Computed values

[HSE06] RbKSe2 [P-62m]: theoretical E_gap = 1.71 eV
[r²SCAN+U] LiPbPuBr6 [#163]: theoretical E_gap = 1.96 eV